Calculated properties

Formula; Space group; System; Theory; Result
Cu3Au-type HfPt3; -; -; HSE12s; calculated energy gap 0.00 eV
Nb5W2; R-3m; on the lattice of V5W2; DFT (PBEsol); "mean density of states in a window of roughly ±0.2 eV centred on EF 0.645 states/eV per atom; G_VRH 133.5 GPa; Young's modulus E in the Hill approximation 365.2 GPa; elastic stiffness constant C11 623.8 GPa; elastic stiffness constant C12 377.1 GPa; elastic stiffness constant C13 373.6 GPa"